Simulation summary

Q: What does ωB97M-V//PBE0-D3(BJ) give for the gas-phase reaction VOCl3 + NH3 → VOCl2(NH2) + HCl (remark: not checked against measurements)?
A: The ΔH(298 K) of reaction is 21.5 kJ mol⁻¹, the G(products) − G(reactants) at 298 K and 1 bar is 21 kJ mol⁻¹, the G(products) − G(reactants) at 500 K and 1 bar is 20 kJ mol⁻¹ and the G(products) − G(reactants) at 700 K and 1 bar is 18 kJ mol⁻¹.